Computed values

YWC2 (Pnma) was studied in r2SCAN meta-GGA, where its crystal elongation from the Wulff construction equals 1.04, its flatness of the crystal's equilibrium form equals 1.07, its percentage of total facet area from the dominant form in the equilibrium morphology equals 23 %, its Wulff-averaged surface energy equals 1.98 J m⁻², its E_f of a 5 nm nanoparticle equals -0.182 eV/atom and its sphericity of the equilibrium crystal shape equals 0.96.

Within r2SCAN+rVV10, Y2SnTe (I41/amd) is found to have a crystal elongation from the Wulff construction of 1.01, a flatness of the crystal's equilibrium form of 1, a percentage of total facet area from the dominant form in the equilibrium morphology of 52 %, a Wulff-averaged surface energy of 0.768 J m⁻², an E_f of a 5 nm nanoparticle of -1.098 eV/atom and a sphericity of the equilibrium crystal shape of 0.84.

Within r2SCAN meta-GGA, Nb4SiC3 (P63/mmc) is found to have a crystal elongation from the Wulff construction of 1.16, a flatness of the crystal's equilibrium form of 1, a percentage of total facet area from the dominant form in the equilibrium morphology of 33.4 %, a Wulff-averaged surface energy of 2.17 J m⁻², an E_f of a 5 nm nanoparticle of -0.398 eV/atom and a sphericity of the equilibrium crystal shape of 0.95.

Mg5Se4S (Immm) was studied in r2SCAN+rVV10, where its crystal elongation from the Wulff construction equals 1, its flatness of the crystal's equilibrium form equals 1, its percentage of total facet area from the dominant form in the equilibrium morphology equals 67 %, its Wulff-averaged surface energy equals 0.528 J m⁻², its E_f of a 5 nm nanoparticle equals -1.414 eV/atom and its sphericity of the equilibrium crystal shape equals 0.81.

Hg4TeSeS2 (I-42m) was studied in r2SCAN+rVV10, where its crystal elongation from the Wulff construction equals 1, its flatness of the crystal's equilibrium form equals 1.24, its percentage of total facet area from the dominant form in the equilibrium morphology equals 41 %, its Wulff-averaged surface energy equals 0.29 J m⁻², its E_f of a 5 nm nanoparticle equals -0.113 eV/atom and its sphericity of the equilibrium crystal shape equals 0.94.

Within r2SCAN+rVV10, intermetallic NiSn3 (P63/m) is found to have a crystal elongation from the Wulff construction of 1.12, a flatness of the crystal's equilibrium form of 1, a percentage of total facet area from the dominant form in the equilibrium morphology of 39 %, a Wulff-averaged surface energy of 0.66 J m⁻², an E_f of a 5 nm nanoparticle of 0.130 eV/atom and a sphericity of the equilibrium crystal shape of 0.95.

hafnium aluminum nitride (Hf6AlN) (R-3) was studied in r2SCAN meta-GGA, where its crystal elongation from the Wulff construction equals 1, its flatness of the crystal's equilibrium form equals 1.05, its percentage of total facet area from the dominant form in the equilibrium morphology equals 42 %, its Wulff-averaged surface energy equals 1.919 J m⁻², its E_f of a 5 nm nanoparticle equals -0.270 eV/atom and its sphericity of the equilibrium crystal shape equals 0.94.

strontium lanthanum oxide (SrLaO) (C2/m) was studied in r2SCAN+rVV10, where its crystal elongation from the Wulff construction equals 1.06, its flatness of the crystal's equilibrium form equals 1.35, its percentage of total facet area from the dominant form in the equilibrium morphology equals 23 %, its Wulff-averaged surface energy equals 0.535 J m⁻², its E_f of a 5 nm nanoparticle equals -1.868 eV/atom and its sphericity of the equilibrium crystal shape equals 0.91.

Within r2SCAN meta-GGA, Zr2Cu (I4/mmm) is found to have a crystal elongation from the Wulff construction of 1.02, a flatness of the crystal's equilibrium form of 1, a percentage of total facet area from the dominant form in the equilibrium morphology of 45.2 %, a Wulff-averaged surface energy of 1.84 J m⁻², an E_f of a 5 nm nanoparticle of 0.151 eV/atom and a sphericity of the equilibrium crystal shape of 0.95.

Within r2SCAN meta-GGA, scandium aluminum nitride (Sc3AlN) (Pm-3m) is found to have a crystal elongation from the Wulff construction of 1, a flatness of the crystal's equilibrium form of 1, a percentage of total facet area from the dominant form in the equilibrium morphology of 65 %, a Wulff-averaged surface energy of 1.666 J m⁻², an E_f of a 5 nm nanoparticle of -0.965 eV/atom and a sphericity of the equilibrium crystal shape of 0.92.

scandium silicide (Sc2Si) (Pnma) was studied in r2SCAN meta-GGA, where its crystal elongation from the Wulff construction equals 1.1, its flatness of the crystal's equilibrium form equals 1.016, its percentage of total facet area from the dominant form in the equilibrium morphology equals 32 %, its Wulff-averaged surface energy equals 1.33 J m⁻², its E_f of a 5 nm nanoparticle equals -0.448 eV/atom and its sphericity of the equilibrium crystal shape equals 0.96.

Within r2SCAN+rVV10, SrSb2P (C2/m) is found to have a crystal elongation from the Wulff construction of 1.08, a flatness of the crystal's equilibrium form of 1.135, a percentage of total facet area from the dominant form in the equilibrium morphology of 43 %, a Wulff-averaged surface energy of 0.54 J m⁻², an E_f of a 5 nm nanoparticle of -0.450 eV/atom and a sphericity of the equilibrium crystal shape of 0.91.

Within r2SCAN+rVV10, magnesium cadmium zinc telluride (MgCd2ZnTe4) (I-4) is found to have a crystal elongation from the Wulff construction of 1.001, a flatness of the crystal's equilibrium form of 1, a percentage of total facet area from the dominant form in the equilibrium morphology of 66 %, a Wulff-averaged surface energy of 0.41 J m⁻², an E_f of a 5 nm nanoparticle of -0.531 eV/atom and a sphericity of the equilibrium crystal shape of 0.90.

Within r2SCAN meta-GGA, lithium tin fluoride (LiSnF5) (C2/c) is found to have a crystal elongation from the Wulff construction of 1.79, a flatness of the crystal's equilibrium form of 1.12, a percentage of total facet area from the dominant form in the equilibrium morphology of 62 %, a Wulff-averaged surface energy of 0.31 J m⁻², an E_f of a 5 nm nanoparticle of -2.813 eV/atom and a sphericity of the equilibrium crystal shape of 0.85.

intermetallic ErNiIn (P-62m) was studied in r2SCAN+rVV10, where its crystal elongation from the Wulff construction equals 1, its flatness of the crystal's equilibrium form equals 1.06, its percentage of total facet area from the dominant form in the equilibrium morphology equals 47 %, its Wulff-averaged surface energy equals 1.53 J m⁻², its E_f of a 5 nm nanoparticle equals -0.353 eV/atom and its sphericity of the equilibrium crystal shape equals 0.96.

Within r2SCAN meta-GGA, pyrochlore Y2Hf2O7 (Fd-3m) is found to have a crystal elongation from the Wulff construction of 1, a flatness of the crystal's equilibrium form of 1, a percentage of total facet area from the dominant form in the equilibrium morphology of 69 %, a Wulff-averaged surface energy of 1.272 J m⁻², an E_f of a 5 nm nanoparticle of -3.701 eV/atom and a sphericity of the equilibrium crystal shape of 0.93.

zirconium molybdenum silicide (ZrMoSi) (Pnma) was studied in r2SCAN meta-GGA, where its crystal elongation from the Wulff construction equals 1.01, its flatness of the crystal's equilibrium form equals 1.03, its percentage of total facet area from the dominant form in the equilibrium morphology equals 31 %, its Wulff-averaged surface energy equals 2.37 J m⁻², its E_f of a 5 nm nanoparticle equals -0.446 eV/atom and its sphericity of the equilibrium crystal shape equals 0.95.

Si2Se (Cmcm) was studied in r2SCAN meta-GGA, where its crystal elongation from the Wulff construction equals 1.261 and its percentage of total facet area from the dominant form in the equilibrium morphology equals 91 %.

yttrium indium nitride (Y3InN2) (P63/mmc) was studied in r2SCAN meta-GGA, where its crystal elongation from the Wulff construction equals 1.4, its flatness of the crystal's equilibrium form equals 1, its percentage of total facet area from the dominant form in the equilibrium morphology equals 45 %, its Wulff-averaged surface energy equals 1.23 J m⁻², its E_f of a 5 nm nanoparticle equals -1.280 eV/atom and its sphericity of the equilibrium crystal shape equals 0.92.

Within r2SCAN meta-GGA, dinickel boride (I4/mcm) is found to have a crystal elongation from the Wulff construction of 1, a flatness of the crystal's equilibrium form of 1, a Wulff-averaged surface energy of 2.464 J m⁻², an E_f of a 5 nm nanoparticle of -0.125 eV/atom and a sphericity of the equilibrium crystal shape of 0.96.

Within r2SCAN meta-GGA, Nb5Al2C3 (R-3m) is found to have a crystal elongation from the Wulff construction of 1.2, a flatness of the crystal's equilibrium form of 1, a percentage of total facet area from the dominant form in the equilibrium morphology of 44 %, a Wulff-averaged surface energy of 2.34 J m⁻², an E_f of a 5 nm nanoparticle of -0.361 eV/atom and a sphericity of the equilibrium crystal shape of 0.93.

Within r2SCAN meta-GGA, Dy5AsS5 (C2/m) is found to have a crystal elongation from the Wulff construction of 1.01, a flatness of the crystal's equilibrium form of 1.098, a percentage of total facet area from the dominant form in the equilibrium morphology of 36 %, a Wulff-averaged surface energy of 0.66 J m⁻², an E_f of a 5 nm nanoparticle of -2.144 eV/atom and a sphericity of the equilibrium crystal shape of 0.81.

potassium hafnium oxide (K2HfO3) (P63/mcm) was studied in r2SCAN meta-GGA, where its crystal elongation from the Wulff construction equals 1.27, its flatness of the crystal's equilibrium form equals 1, its percentage of total facet area from the dominant form in the equilibrium morphology equals 50 %, its Wulff-averaged surface energy equals 0.62 J m⁻², its E_f of a 5 nm nanoparticle equals -2.647 eV/atom and its sphericity of the equilibrium crystal shape equals 0.93.

beta-NiUO4 was studied in r2SCAN+U, where its crystal elongation from the Wulff construction equals 1.09, its flatness of the crystal's equilibrium form equals 1.34, its percentage of total facet area from the dominant form in the equilibrium morphology equals 39 %, its Wulff-averaged surface energy equals 0.87 J m⁻², its E_f of a 5 nm nanoparticle equals -2.569 eV/atom and its sphericity of the equilibrium crystal shape equals 0.91.

Within r2SCAN meta-GGA, Ta3AlC2 MAX phase is found to have a crystal elongation from the Wulff construction of 1.2, a flatness of the crystal's equilibrium form of 1, a percentage of total facet area from the dominant form in the equilibrium morphology of 43 %, a Wulff-averaged surface energy of 2.48 J m⁻², an E_f of a 5 nm nanoparticle of -0.387 eV/atom and a sphericity of the equilibrium crystal shape of 0.92.

Within r2SCAN meta-GGA, gallium silicide (GaSi64) (P-43m) (remark: with most of the surface rearranged) is found to have a crystal elongation from the Wulff construction of 1, a flatness of the crystal's equilibrium form of 1, a Wulff-averaged surface energy of 1.384 J m⁻², an E_f of a 5 nm nanoparticle of 0.263 eV/atom and a sphericity of the equilibrium crystal shape of 0.97.

Gd3Bi2O8 (Cm) was studied in r2SCAN+rVV10, where its crystal elongation from the Wulff construction equals 1.04, its flatness of the crystal's equilibrium form equals 1.13, its Wulff-averaged surface energy equals 0.78 J m⁻², its E_f of a 5 nm nanoparticle equals -2.558 eV/atom and its sphericity of the equilibrium crystal shape equals 0.92.

hafnium aluminum silicide (Hf2AlSi2) (Immm) was studied in r2SCAN+rVV10, where its crystal elongation from the Wulff construction equals 1.18, its flatness of the crystal's equilibrium form equals 1.115, its percentage of total facet area from the dominant form in the equilibrium morphology equals 41 %, its Wulff-averaged surface energy equals 1.72 J m⁻², its E_f of a 5 nm nanoparticle equals -0.465 eV/atom and its sphericity of the equilibrium crystal shape equals 0.94.

Within r2SCAN meta-GGA, Hf2TiN3 (I4/mmm) is found to have a crystal elongation from the Wulff construction of 1, a flatness of the crystal's equilibrium form of 1.25, a percentage of total facet area from the dominant form in the equilibrium morphology of 62 %, a Wulff-averaged surface energy of 1.477 J m⁻², an E_f of a 5 nm nanoparticle of -1.742 eV/atom and a sphericity of the equilibrium crystal shape of 0.80.

Within r2SCAN meta-GGA, La3IrO7 (Cmcm) is found to have a crystal elongation from the Wulff construction of 1.05, a flatness of the crystal's equilibrium form of 1.06, a percentage of total facet area from the dominant form in the equilibrium morphology of 36 %, a Wulff-averaged surface energy of 1.03 J m⁻², an E_f of a 5 nm nanoparticle of -2.738 eV/atom and a sphericity of the equilibrium crystal shape of 0.917.

Within r2SCAN meta-GGA, Sc5GeSe5 (C2/m) is found to have a crystal elongation from the Wulff construction of 1.05, a flatness of the crystal's equilibrium form of 1.1, a percentage of total facet area from the dominant form in the equilibrium morphology of 36 %, a Wulff-averaged surface energy of 0.597 J m⁻², an E_f of a 5 nm nanoparticle of -1.669 eV/atom and a sphericity of the equilibrium crystal shape of 0.82.

Within r2SCAN meta-GGA, scandium germanide (Sc3Ge4) (Cmcm) is found to have a crystal elongation from the Wulff construction of 1.02, a flatness of the crystal's equilibrium form of 1.005, a percentage of total facet area from the dominant form in the equilibrium morphology of 23 %, a Wulff-averaged surface energy of 1.05 J m⁻², an E_f of a 5 nm nanoparticle of -0.584 eV/atom and a sphericity of the equilibrium crystal shape of 0.95.